DFT results

r²SCAN gives the Σ11 (113)[1-10] symmetric tilt grain boundary in fcc Ir (pulled along its normal at 0 K with the lateral lattice held, 22-site bicrystal 2.7 Å across at its narrowest with boundaries 13 Å apart) (remark: not checked against measurements) a change in the ideal tensile strength from the perfect crystal's (that being pulled the same way in its smallest cell) of -29.5 %.
PBEsol gives the Σ3 (111)[1-10] symmetric tilt grain boundary in bcc Mo (pulled along its normal at 0 K with the lateral lattice held, 30-site bicrystal 4.5 Å across at its narrowest with boundaries 14 Å apart) (remark: not checked against measurements) a change in the ideal tensile strength from the perfect crystal's (that being pulled the same way in its smallest cell) of -13.9 %.